Compound & Space group & Case & Theory & Remark & Enthalpy of formation [eV atom⁻¹] \\
\hline
SrCd2As2 & No. 164 & - & PBEsol & doubtful: it includes the strain energy of another functional's geometry & -0.61 \\
CrFeCN & No. 156 & superlattice with 2/2 periodicity & BLYP & doubtful: it includes the strain energy of another functional's geometry & -0.09 \\
SnGe3S2Te2 & Pm & - & r²SCAN+rVV10 & doubtful: it includes the strain energy of another functional's geometry & -0.19 \\
CsSnClBr2 & No. 47 & - & SevenNet-l3i5 (machine-learned potential) & - & -1.35 \\
Sc2ZrAs2S2 & No. 47 & - & PBE & - & -1.36 \\
IrCo2Pt & No. 12 & - & PBE & doubtful: it includes the strain energy of another functional's geometry & 0.04 \\
Pt2NiPdGe4 & No. 6 & superlattice with 1/1 periodicity & SevenNet-l3i5 (machine-learned potential) & - & -0.45 \\
TaCo3 & No. 139 & - & MACE-MPA-0 (machine-learned potential) & - & -0.13 \\
Mg2PI & No. 160 & - & PBEsol & - & -0.65 \\
ordered YTa0.5Nb0.5O4 & No. 1 & superlattice with 1/1 periodicity & PBE & - & -3.14 \\
CuIr & No. 123 & superlattice with 1/1 periodicity & BLYP & doubtful: it includes the strain energy of another functional's geometry & 0.25 \\
MnCoPt2Pd2Ni2 & No. 47 & superlattice with 2/2 periodicity & PBEsol & - & -0.10 \\
Y2PtAuZn2 & P4mm & 2 + 2 superlattice & PBEsol & - & -0.65 \\
AgCuPdSn & Pm & - & PBE & doubtful: it includes the strain energy of another functional's geometry & -0.13 \\
ordered PtGe0.25Si0.75 & No. 6 & - & PBEsol & - & -0.67 \\
AuNiPdIn & No. 156 & - & PET-OMat-S (machine-learned potential) & - & 0.09 \\